Computed values

Calculations on an O atom (neighbours Zn at 1.88 Å (which has 3 O), Zn at 1.99 Å (4 O), In at 2.22 Å (5 O), In at 2.39 Å (6 O); 2.98 Å from the defect) at an O vacancy (charge +2; the missing O was bonded to 1 Ga and 2 Zn; nearest metals Zn at 2.1 Å, Zn at 2.3 Å, Ga at 2.9 Å, Zn at 3.1 Å and Zn at 3.2 Å) in amorphous In-Ga-Zn oxide (In:Ga:Zn = 1:1:4) with r2SCAN with a full core hole (remark: such values missed their lab check; a learned potential made the glass) yield an O K-edge NEXAFS onset shift referenced to the same atom without the defect of 0.09 eV and an E_centroid(with defect) − E_centroid(without defect) for the same atom's O K-edge absorption of 0.10 eV.
Calculations on an O atom (of a hydroxyl; neighbours Ga at 1.87 Å (which has 4 O), Ga at 2.06 Å (5 O); H at 0.972 Å; 0.97 Å from the defect) at interstitial H (charge +1; as a hydroxyl; nearest metals Ga at 2.4 Å, Ga at 2.4 Å, Ga at 2.9 Å, Ga at 3.1 Å and Ga at 3.7 Å) in amorphous Ga-Zn-O with Ga:Zn = 1:1 with LAK with a full core hole on r2SCAN geometries (remark: such values missed their lab check; a learned potential made the glass) yield an O K-edge NEXAFS onset shift referenced to the same atom without the defect of 1.73 eV and an E_centroid(with defect) − E_centroid(without defect) for the same atom's O K-edge absorption of 0.67 eV.
Calculations on an O atom (neighbours Ga at 1.94 Å (which has 5 O), In at 2.20 Å (6 O), In at 2.22 Å (5 O), In at 2.46 Å (5 O); 1.55 Å from the defect) at an O vacancy (charge 0; the missing O was bonded to 2 In and 1 Ga; nearest metals Ga at 1.6 Å, In at 1.7 Å, In at 2.7 Å, In at 2.9 Å and Ga at 3.4 Å) in amorphous In-Ga oxide (In:Ga = 1:2) with r2SCAN with a full core hole (remark: such values missed their lab check; a learned potential made the glass) yield an O K-edge NEXAFS onset shift referenced to the same atom without the defect of -0.85 eV and an E_centroid(with defect) − E_centroid(without defect) for the same atom's O K-edge absorption of -0.49 eV.
With r2SCAN with half a core hole, we obtain for an O atom (neighbours Ga at 1.84 Å (which has 4 O), Ga at 1.84 Å (4 O), Zn at 2.06 Å (4 O); 2.35 Å from the defect) at an O vacancy (charge +2; the missing O was bonded to 3 Ga and 1 Zn; nearest metals Zn at 2.3 Å, Ga at 2.4 Å, Ga at 2.5 Å, Ga at 2.6 Å and Ga at 3.2 Å) in amorphous Ga-Zn-O with Ga:Zn = 5:1 (remark: such values missed their lab check; a learned potential made the glass; includes a lasting rearrangement of the glass) an O K-edge NEXAFS onset shift referenced to the same atom without the defect of -0.24 eV and an E_centroid(with defect) − E_centroid(without defect) for the same atom's O K-edge absorption of 0.03 eV.
Calculations on an O atom (neighbours Zn at 1.83 Å (which has 3 O), Ga at 1.84 Å (4 O), In at 2.15 Å (6 O); 3.07 Å from the defect) at an O vacancy (charge +2; the missing O was bonded to 1 Ga and 3 Zn; nearest metals Ga at 2.3 Å, Zn at 2.6 Å, Zn at 3.1 Å, Zn at 3.5 Å and Ga at 3.6 Å) in amorphous InGaZnO₄ with a low mass density of 5.53 g cm⁻³ with r2SCAN with half a core hole (remark: such values missed their lab check; a learned potential made the glass) yield an O K-edge NEXAFS onset shift referenced to the same atom without the defect of -0.88 eV and an E_centroid(with defect) − E_centroid(without defect) for the same atom's O K-edge absorption of -0.30 eV.
With LAK with a full core hole on r2SCAN geometries, we obtain for an O atom (neighbours Ga at 1.93 Å (which has 6 O), Ga at 2.02 Å (5 O), In at 2.22 Å (6 O), In at 2.23 Å (6 O); 3.0 Å from the defect) at an O vacancy (charge +2; the missing O was bonded to 2 In and 1 Ga; nearest metals Ga at 2.0 Å, In at 2.2 Å, In at 2.6 Å, In at 3.0 Å and Ga at 3.4 Å) in amorphous In-Ga oxide (In:Ga = 2:1) (remark: such values missed their lab check; a learned potential made the glass) an O K-edge NEXAFS onset shift referenced to the same atom without the defect of -0.31 eV and an E_centroid(with defect) − E_centroid(without defect) for the same atom's O K-edge absorption of 0.26 eV.
With r2SCAN with half a core hole, we obtain for an O atom (neighbours Ga at 1.84 Å (which has 4 O), Ga at 1.89 Å (3 O), Zn at 2.05 Å (4 O); 2.44 Å from the defect) at an O vacancy (charge 0; the missing O was bonded to 2 Ga and 1 Zn; nearest metals Ga at 1.4 Å, Ga at 1.7 Å, Zn at 2.1 Å, Ga at 3.5 Å and Ga at 3.8 Å) in amorphous Ga-Zn oxide (Ga:Zn = 2:1) (remark: such values missed their lab check; a learned potential made the glass) an O K-edge NEXAFS onset shift referenced to the same atom without the defect of -0.04 eV and an E_centroid(with defect) − E_centroid(without defect) for the same atom's O K-edge absorption of 0.27 eV.
With r2SCAN with a full core hole, we obtain for an O atom (neighbours Ga at 1.85 Å (which has 4 O), Ga at 1.90 Å (5 O), In at 2.12 Å (6 O); 3.77 Å from the defect) at an O vacancy (charge +2; the missing O was bonded to 2 Ga and 1 Zn; nearest metals Zn at 2.0 Å, Ga at 2.4 Å, Ga at 3.0 Å, Zn at 3.5 Å and In at 3.6 Å) in amorphous mixed oxide of indium, gallium and zinc in the atomic proportions 1:4:1 (remark: such values missed their lab check; a learned potential made the glass) an O K-edge NEXAFS onset shift referenced to the same atom without the defect of -0.70 eV and an E_centroid(with defect) − E_centroid(without defect) for the same atom's O K-edge absorption of 0.98 eV.
Calculations on an O atom (of a hydroxyl; neighbours Ga at 1.97 Å (which has 5 O), Ga at 1.97 Å (5 O); H at 0.974 Å; 0.97 Å from the defect) at interstitial H (charge +1; as a hydroxyl; nearest metals Ga at 2.4 Å, Ga at 2.5 Å, Ga at 2.9 Å, Ga at 2.9 Å and In at 3.4 Å) in amorphous mixed oxide of indium, gallium and zinc in the atomic proportions 2:3:1 with r2SCAN with a full core hole (remark: such values missed their lab check; a learned potential made the glass) yield an O K-edge NEXAFS onset shift referenced to the same atom without the defect of 1.79 eV and an E_centroid(with defect) − E_centroid(without defect) for the same atom's O K-edge absorption of 0.80 eV.
Calculations on an O atom (of a hydroxyl; neighbours Zn at 1.94 Å (which has 4 O), In at 2.06 Å (5 O); H at 0.987 Å; 0.99 Å from the defect) at interstitial H (charge +1; as a hydroxyl; nearest metals Zn at 2.5 Å, In at 2.7 Å, Zn at 2.7 Å, In at 2.8 Å and In at 3.5 Å) in amorphous In-Ga-Zn oxide (In:Ga:Zn = 2:1:2) with LAK with a full core hole on r2SCAN geometries (remark: such values missed their lab check; a learned potential made the glass; includes a lasting rearrangement of the glass) yield an O K-edge NEXAFS onset shift referenced to the same atom without the defect of 2.17 eV and an E_centroid(with defect) − E_centroid(without defect) for the same atom's O K-edge absorption of 1.12 eV.
With LAK with a full core hole on r2SCAN geometries, we obtain for an O atom (neighbours Ga at 1.85 Å (which has 4 O), Ga at 1.90 Å (5 O), In at 2.10 Å (6 O); 2.37 Å from the defect) at an O vacancy (charge +2; the missing O was bonded to 1 In and 2 Ga; nearest metals In at 2.3 Å, Ga at 2.5 Å, Ga at 2.9 Å, Ga at 3.1 Å and Ga at 3.3 Å) in amorphous In-Ga-O with In:Ga = 1:5 (remark: such values missed their lab check; a learned potential made the glass; includes a lasting rearrangement of the glass) an O K-edge NEXAFS onset shift referenced to the same atom without the defect of -0.94 eV and an E_centroid(with defect) − E_centroid(without defect) for the same atom's O K-edge absorption of 0.24 eV.
With r2SCAN with a full core hole, we obtain for an O atom (neighbours In at 2.13 Å (which has 6 O), In at 2.13 Å (4 O), In at 2.17 Å (5 O), In at 2.39 Å (6 O); 2.36 Å from the defect) at an O vacancy (charge 0; the missing O was bonded to 3 In; nearest metals In at 1.6 Å, In at 2.0 Å, In at 2.1 Å, Zn at 3.6 Å and Zn at 3.6 Å) in amorphous In-Zn-O with In:Zn = 2:1 (remark: such values missed their lab check; a learned potential made the glass) an O K-edge NEXAFS onset shift referenced to the same atom without the defect of -0.90 eV and an E_centroid(with defect) − E_centroid(without defect) for the same atom's O K-edge absorption of -0.30 eV.
With LAK with a full core hole on r2SCAN geometries, we obtain for an O atom (neighbours Ga at 1.78 Å (which has 4 O), Ga at 1.80 Å (4 O); 3.77 Å from the defect) at an O vacancy (charge 0; the missing O was bonded to 1 In and 2 Ga; nearest metals Ga at 1.4 Å, Ga at 1.5 Å, In at 3.3 Å, In at 3.4 Å and Ga at 3.5 Å) in amorphous mixed oxide of indium, gallium and zinc in the atomic proportions 1:2:1 (remark: such values missed their lab check; a learned potential made the glass; includes a lasting rearrangement of the glass) an O K-edge NEXAFS onset shift referenced to the same atom without the defect of -0.62 eV and an E_centroid(with defect) − E_centroid(without defect) for the same atom's O K-edge absorption of -0.08 eV.
With LAK with a full core hole on r2SCAN geometries, we obtain for an O atom (neighbours Ga at 2.01 Å (which has 5 O), In at 2.12 Å (5 O), In at 2.16 Å (5 O), In at 2.32 Å (5 O); 2.4 Å from the defect) at an O vacancy (charge +2; the missing O was bonded to 1 In and 2 Ga; nearest metals Ga at 1.9 Å, Ga at 2.1 Å, In at 2.4 Å, In at 3.4 Å and In at 3.6 Å) in amorphous In-Ga-O with In:Ga = 1:1 (remark: such values missed their lab check; a learned potential made the glass) an O K-edge NEXAFS onset shift referenced to the same atom without the defect of 0.66 eV and an E_centroid(with defect) − E_centroid(without defect) for the same atom's O K-edge absorption of -0.17 eV.
With LAK with a full core hole on r2SCAN geometries, we obtain for an O atom (of a hydroxyl; neighbours Ga at 1.87 Å (which has 4 O), Ga at 1.98 Å (5 O); H at 0.967 Å; 0.97 Å from the defect) at interstitial H (charge +1; as a hydroxyl; nearest metals Ga at 2.4 Å, Ga at 2.4 Å, Ga at 2.8 Å, Ga at 3.0 Å and Ga at 3.3 Å) in amorphous Ga2O3 (remark: such values missed their lab check; a learned potential made the glass) an O K-edge NEXAFS onset shift referenced to the same atom without the defect of 2.32 eV and an E_centroid(with defect) − E_centroid(without defect) for the same atom's O K-edge absorption of 0.89 eV.
With r2SCAN with a full core hole, we obtain for the O atom (of those within 4 Å) whose 1s level changes most at an O vacancy (charge 0) in amorphous mixed oxide of indium, gallium and zinc in the atomic proportions 2:1:3 (remark: such values missed their lab check; a learned potential made the glass; some sites may ionize in a larger cell; some sites include a lasting rearrangement of the glass) an average defect-induced shift in the oxygen K-edge absorption onset over the 3 sites with 2 In and 1 Ga bonded neighbours, each referenced to the same atom without the defect of -0.24 eV, an average defect-induced shift in the oxygen K-edge absorption onset over the 4 sites with 2 In and 2 Zn bonded neighbours, each referenced to the same atom without the defect of -0.56 eV, a shift of the O K-edge absorption onset relative to the same atom without the defect, mean over the 5 sites bonded to 1 In, 1 Ga and 2 Zn of -0.18 eV, an average shift in the center of gravity of the O K-edge absorption spectrum relative to the same atom without the defect (27 sites) of -0.08 eV, a minimum signed shift among 27 sites of the O K-edge NEXAFS centroid from that of the same atom in the defect-free cell of -0.46 eV and a shift in the center of gravity of the O K-edge absorption spectrum relative to the same atom in the defect-free structure, highest value among 27 sites of 0.13 eV.
With r2SCAN with a full core hole, we obtain for an O atom (of a hydroxyl; neighbours Ga at 1.90 Å (which has 4 O), Zn at 2.00 Å (5 O); H at 1.000 Å; 1.0 Å from the defect) at interstitial H (charge +1; as a hydroxyl; nearest metals Ga at 2.2 Å, Ga at 2.4 Å, Zn at 2.5 Å, In at 3.0 Å and In at 3.0 Å) in amorphous mixed oxide of indium, gallium and zinc in the atomic proportions 3:2:1 (remark: such values missed their lab check; a learned potential made the glass) an O K-edge NEXAFS onset shift referenced to the same atom without the defect of 1.83 eV and an E_centroid(with defect) − E_centroid(without defect) for the same atom's O K-edge absorption of 1.07 eV.
With r2SCAN with half a core hole, we obtain for an O atom (of a hydroxyl; neighbours In at 2.16 Å (which has 6 O), In at 2.22 Å (5 O), In at 2.46 Å (6 O); H at 0.970 Å; 0.97 Å from the defect) at interstitial H (charge +1; as a hydroxyl; nearest metals In at 2.5 Å, In at 2.6 Å, In at 2.6 Å, In at 2.8 Å and In at 3.1 Å) in amorphous In-Ga-Zn oxide (In:Ga:Zn = 10:1:1) (remark: such values missed their lab check; a learned potential made the glass; includes a lasting rearrangement of the glass) an O K-edge NEXAFS onset shift referenced to the same atom without the defect of 1.82 eV and an E_centroid(with defect) − E_centroid(without defect) for the same atom's O K-edge absorption of 1.21 eV.
With r2SCAN with a full core hole, we obtain for an O atom (neighbours Zn at 1.96 Å (which has 3 O), Ga at 2.03 Å (3 O), In at 2.13 Å (5 O), Zn at 2.19 Å (4 O); 2.96 Å from the defect) at an O vacancy (charge 0; the missing O was bonded to 2 In, 1 Ga and 1 Zn; nearest metals Ga at 1.6 Å, In at 1.9 Å, Zn at 2.3 Å, In at 2.7 Å and Ga at 3.0 Å) in amorphous mixed oxide of indium, gallium and zinc in the atomic proportions 1:1:2 (remark: such values missed their lab check; a learned potential made the glass; includes a lasting rearrangement of the glass) an O K-edge NEXAFS onset shift referenced to the same atom without the defect of -0.40 eV and an E_centroid(with defect) − E_centroid(without defect) for the same atom's O K-edge absorption of -0.27 eV.
With r2SCAN with a full core hole, we obtain for an O atom (neighbours Zn at 1.89 Å (which has 4 O), Zn at 1.95 Å (4 O), Zn at 1.98 Å (4 O), Zn at 2.05 Å (4 O); 3.9 Å from the defect) at an O vacancy (charge +2; the missing O was bonded to 2 In and 2 Zn; nearest metals In at 2.2 Å, Zn at 2.2 Å, In at 2.4 Å, Zn at 2.5 Å and Zn at 3.2 Å) in amorphous In-Zn oxide (In:Zn = 1:5) (remark: such values missed their lab check; a learned potential made the glass; the structure isn't a minimum in HSE06) an O K-edge NEXAFS onset shift referenced to the same atom without the defect of 0.39 eV and an E_centroid(with defect) − E_centroid(without defect) for the same atom's O K-edge absorption of -0.01 eV.
With LAK with a full core hole on r2SCAN geometries, we obtain for an O atom (neighbours Zn at 1.96 Å (which has 4 O), Zn at 1.98 Å (4 O), In at 2.14 Å (5 O), In at 2.46 Å (5 O); 3.73 Å from the defect) at an O vacancy (charge +2; the missing O was bonded to 5 Zn; nearest metals Zn at 2.0 Å, Zn at 2.1 Å, Zn at 2.1 Å, Zn at 2.5 Å and Zn at 2.5 Å) in amorphous In-Zn-O with In:Zn = 1:2 (remark: such values missed their lab check; a learned potential made the glass; includes a lasting rearrangement of the glass) an O K-edge NEXAFS onset shift referenced to the same atom without the defect of -0.07 eV and an E_centroid(with defect) − E_centroid(without defect) for the same atom's O K-edge absorption of -0.24 eV.
With r2SCAN with half a core hole, we obtain for an O atom (neighbours In at 2.02 Å (which has 5 O), In at 2.03 Å (6 O), Zn at 2.09 Å (5 O); 3.99 Å from the defect) at an O vacancy (charge +2; the missing O was bonded to 4 In; nearest metals In at 2.0 Å, In at 2.6 Å, In at 2.6 Å, In at 2.7 Å and In at 3.6 Å) in amorphous mixed oxide of indium, gallium and zinc in the atomic proportions 4:1:1 (remark: such values missed their lab check; a learned potential made the glass; includes a lasting rearrangement of the glass) an O K-edge NEXAFS onset shift referenced to the same atom without the defect of -0.29 eV and an E_centroid(with defect) − E_centroid(without defect) for the same atom's O K-edge absorption of -0.13 eV.